Computed values

| formula | space group | method | result |
|---|---|---|---|
| RbPb2Co2F11 | Imm2 | r2SCAN+U | average QTAIM charge of Rb 0.94 e; average QTAIM charge of Pb 1.64 e; average QTAIM charge of Co 1.97 e; average QTAIM charge of F -0.74 e |
| CaTi(PO₄)₂ | C2/c | r²SCAN | average QTAIM charge of Ca 1.70 e; average QTAIM charge of Ti 2.45 e; average QTAIM charge of P 3.89 e; average QTAIM charge of O -1.49 e |
| Y₃Se₂S | Immm | r²SCAN | average QTAIM charge of Y 1.69 e; average QTAIM charge of Se -1.62 e; average QTAIM charge of S -1.83 e |
| TlReOBr₄ | C2/m | r2SCAN+rVV10 | average QTAIM charge of Tl 0.69 e; average QTAIM charge of Re 1.98 e; average QTAIM charge of O -1.00 e; average QTAIM charge of Br -0.42 e |
| Hf₂VCr₃ | R3̄m | r²SCAN | average QTAIM charge of Hf 1.13 e; average QTAIM charge of V -0.04 e; average QTAIM charge of Cr -0.74 e |
| CH₈BLiN₂O | C2/c | r2SCAN+rVV10 | average QTAIM charge of Li 0.90 e; average QTAIM charge of B 1.77 e; average QTAIM charge of C 2.04 e; average QTAIM charge of O -1.36 e; average QTAIM charge of N -1.29 e; average QTAIM charge of H -0.10 e |
| Ca2PdSi | R3m | r2SCAN+rVV10 | average QTAIM charge of Ca 1.07 e; average QTAIM charge of Pd -1.47 e; average QTAIM charge of Si -0.66 e |
| chromium(II) phosphide (Cr₃P₂) | Pnma | r²SCAN | average QTAIM charge of Cr 0.88 e; average QTAIM charge of P -1.31 e |
| Ba₄SrO₅ | I4/m | r²SCAN | average QTAIM charge of Ba 1.48 e; average QTAIM charge of Sr 1.55 e; average QTAIM charge of O -1.49 e |
| PrCrGe3 | P63/mmc | r²SCAN | average QTAIM charge of Pr 1.55 e; average QTAIM charge of Cr 0.69 e; average QTAIM charge of Ge -0.75 e |
| CoPd7 | I4/mmm | r²SCAN | average QTAIM charge of Co 0.62 e; average QTAIM charge of Pd -0.09 e |
| Mg₃[BPO₄(OH)₃]₂·6H₂O | P1̄ | r2SCAN+rVV10 | average QTAIM charge of Mg 1.78 e; average QTAIM charge of H 0.63 e; average QTAIM charge of B 2.45 e; average QTAIM charge of P 3.88 e; average QTAIM charge of O -1.47 e |
| Ba5Al2As6 | Pbam | r2SCAN+rVV10 | average QTAIM charge of Ba 1.31 e; average QTAIM charge of Al 1.73 e; average QTAIM charge of As -1.67 e |
| SrCo(PO₄)₂ | C2/m | r2SCAN+U | average QTAIM charge of Sr 1.73 e; average QTAIM charge of Co 1.80 e; average QTAIM charge of P 3.87 e; average QTAIM charge of O -1.41 e |
| Sr₃InN | Pm3̄m | r2SCAN+rVV10 | average QTAIM charge of Sr 1.31 e; average QTAIM charge of In -1.90 e; average QTAIM charge of N -2.02 e |
| Cu3Si2 | R-3m | r²SCAN | average QTAIM charge of Cu -0.04 e; average QTAIM charge of Si 0.06 e |
| Cs₃CeU₂S₆ | C2/m | r2SCAN+rVV10 | average QTAIM charge of Cs 0.78 e; average QTAIM charge of Ce 1.84 e; average QTAIM charge of U 1.95 e; average QTAIM charge of S -1.35 e |
| MgPd₂Bi | P4/mmm | r²SCAN | average QTAIM charge of Mg 1.59 e; average QTAIM charge of Pd -0.94 e; average QTAIM charge of Bi 0.29 e |
| indium (In) | Fddd | r²SCAN | average QTAIM charge of In 0.00 e |
| SrPt4ZnSb | R-3 | r²SCAN | average QTAIM charge of Sr 1.42 e; average QTAIM charge of Pt -0.65 e; average QTAIM charge of Zn 0.47 e; average QTAIM charge of Sb 0.71 e |
| SrLaZn₃ | Cmcm | r²SCAN | average QTAIM charge of Sr 1.35 e; average QTAIM charge of La 1.08 e; average QTAIM charge of Zn -0.81 e |
| FeTi₃Te₆ | R3̄ | r²SCAN | average QTAIM charge of Fe 0.70 e; average QTAIM charge of Ti 1.45 e; average QTAIM charge of Te -0.84 e |
| CaFeNiGe₂ | I4̄m2 | r²SCAN | average QTAIM charge of Ca 1.40 e; average QTAIM charge of Fe 0.22 e; average QTAIM charge of Ni -0.31 e; average QTAIM charge of Ge -0.65 e |
| Ti₃VFe₈ | R3m | r²SCAN | average QTAIM charge of Ti 1.29 e; average QTAIM charge of V 0.83 e; average QTAIM charge of Fe -0.59 e |
| Ba2MnPoO6 | Fm-3m | r2SCAN+U | average QTAIM charge of Ba 1.58 e; average QTAIM charge of Mn 1.97 e; average QTAIM charge of Po 2.46 e; average QTAIM charge of O -1.27 e |
| strontium titanate (SrTiO₃) | P4mm | r²SCAN | average QTAIM charge of Sr 1.63 e; average QTAIM charge of Ti 2.33 e; average QTAIM charge of O -1.32 e |
| TbMgNi | Cmcm | r²SCAN | average QTAIM charge of Tb 1.29 e; average QTAIM charge of Mg 0.26 e; average QTAIM charge of Ni -1.54 e |
| RbCd₂F₆ | P3̄1m | r²SCAN | average QTAIM charge of Rb 0.94 e; average QTAIM charge of Cd 1.58 e; average QTAIM charge of F -0.68 e |
| HfZr2Ni2Pd2As4 | Pm | r²SCAN | average QTAIM charge of Hf 1.69 e; average QTAIM charge of Zr 1.67 e; average QTAIM charge of Ni -0.22 e; average QTAIM charge of Pd -0.48 e; average QTAIM charge of As -0.91 e |
| LuMn₂Si₂ | I4/mmm | r²SCAN | average QTAIM charge of Lu 1.65 e; average QTAIM charge of Mn 0.12 e; average QTAIM charge of Si -0.95 e |
| ScRu₆Ge₆ | P6/mmm | r²SCAN | average QTAIM charge of Sc 1.64 e; average QTAIM charge of Ru -0.35 e; average QTAIM charge of Ge 0.08 e |
| Ba6Sb2N | Cmce | r2SCAN+rVV10 | average QTAIM charge of Ba 1.05 e; average QTAIM charge of Sb -1.96 e; average QTAIM charge of N -1.84 e |